Calculated properties

According to LDA, Ir₁₀NbZr (C2/m, No. 12) (remark: doubtful: it includes the strain energy of another functional's geometry) has a ΔE_mix vs. Cmmm NbIr₅ and Cmmm ZrIr₅ of 2.241 meV per atom.